Computed values

Sr2FeNbO6 in I4/m was studied in vdW-DF2 (remark: not the ground state), where its formation energy equals -2.98 eV per atom.